KLiAl2Si2 (P4mm, #99); DFT-PBEsol; N(E) within ~0.2 eV of EF 0.152 states/eV per atom